Formula	Symmetry	Case	Method	Remark	Result
hexagonal Sr2In	#189	-	r2SCAN+SOC	doubtful	DOS within ~0.2 eV of E_F 0.776 states/eV per atom
NiPt2PdSi4	Pm	-	SevenNet-l3i5 (machine-learned potential)	-	atomic volume 14.5 Å³ per atom
tetragonal YbGa2Al2	#139	-	PBEsol	-	ΔH_f -0.42 eV atom⁻¹
Sc3S4	C2/m	-2.25% biaxial strain in the (010) plane	TM	-	DOS within ~0.2 eV of E_F 0.289 states/eV per atom
hexagonal LaSeH	#187	-	evGW0@PBEsol	-	computed band gap E_g 3.29 eV
tetragonal In4SbSe3	#139	-	PET-OMAD-S (machine-learned potential)	-	polycrystalline shear modulus in the Voigt-Reuss-Hill approximation 24.49 GPa; Young's modulus (Voigt–Reuss–Hill average) 64.20 GPa; stiffness matrix element C11 104.0 GPa; stiffness matrix element C12 29.95 GPa; stiffness matrix element C13 32.19 GPa; stiffness matrix element C33 113.4 GPa
tetragonal Ti2Nb3Ru5	#123	-	r2SCAN	-	atomic volume 15.2 Å³ per atom
hexagonal Hf3Pd2Al3	#189	-3% [1-100] uniaxial strain	PBEsol	-	DOS within ~0.2 eV of E_F 0.564 states/eV per atom; energy relative to the unstrained structure 4.722 meV atom⁻¹; σ_uniaxial (tensile > 0) -2.833 GPa